| compound | symmetry | case | theory | result |
|---|---|---|---|---|
| hexagonal TaTe4W | P-6m2, #187 | - | GGA-PBE | density of states within about 0.2 eV of the Fermi energy 0.500 states/eV per atom |
| tetragonal FeLa2MnO6 | P4/mmm, #123 | - | vdW-DF-cx | density of states within about 0.2 eV of the Fermi energy 0.308 states/eV per atom; degree of spin polarisation around E_F -43.04 %; maximum spin magnetic moment on a single atom 3.057 μB |
| tetragonal HfO6RuSr2 | P4/mmm, #123 | -1.5% biaxial strain in the (110) plane | optB88-vdW | net magnetization 0.08 μB per atom |
| tetragonal ordered Cd0.5Zn0.5O | P-4m2, #115 | - | GGA-PBEsol | mean atomic volume 13.8 Å³/atom |